DFT results

rhombohedral Zr3Ge3N8 (R3, rhombohedral) was studied in revTPSS, where its calculated band gap E_g equals 2.29 eV. Within DFT (PBEsol), cubic TiPbS3 (Pm-3m, cubic) (at p = 1.5 GPa) is found to have a N(E) within ~0.2 eV of E_F of 0.320 states/eV per atom. Within DFT (PBE), WC-type NbN (P-6m2, hexagonal) (biaxial ε_∥ = +0.75%, (11-20) plane) is found to have a calculated band gap E_g of 0.00 eV. In experiments on unstrained NbN (phase not stated), the band gap is 0 eV (a metal, no gap). Within mBJ, orthorhombic Zn2MgTe3 (Imm2, orthorhombic) (biaxial ε_∥ = +3%, (001) plane) is found to have an electron band mass of 0.19 m0. trigonal NbW3S7Se (P3m1, trigonal) was studied in r2SCAN+D3(BJ), where its N(E) within ~0.4 eV of E_F equals 0.186 states/eV per atom. Within DFT (r2SCAN), tetragonal NbZrHfN3 (I4mm, tetragonal) (biaxial ε_∥ = +1%, (110) plane) is found to have an atomic volume of 11.7 A^3/atom. Within DFT-LDA, rock-salt MgS (Fm-3m, cubic) is found to have a Hill shear modulus of 63.15 GPa, a VRH-averaged elastic modulus E of 150.2 GPa, an elastic stiffness coefficient c11 of 168.4 GPa, an elastic stiffness coefficient c12 of 36.38 GPa and an elastic stiffness coefficient c44 of 61.31 GPa. Within PBE+rVV10L, hexagonal RhLi (P-6m2, hexagonal) (biaxial ε_∥ = -3%, (0001) plane) is found to have a lowest Γ-point phonon frequency excluding acoustic modes (imaginary reported as negative) of 179.1 cm-1.